Computed values

ωB97X-D3(BJ) gives the pre-reaction complex of the gas-phase protolysis NbI5 + CH3CH(CH3)OH → Nb(CH3CH(CH3)O)I4 + HI (spin singlet) a scissile Nb–I bond distance of 2.69 angstrom, a Mayer bond index of the Nb-I bond that the reaction cleaves of 1.18, a scissile H–O bond distance of 0.97 angstrom, a Mayer bond index of the H-O bond that the reaction cleaves of 0.92, a separation of the niobium and oxygen atoms between which the reaction forms a bond of 2.30 angstrom and a bond order (Mayer) of the Nb–O bond formed on going from reactants to products of 0.26.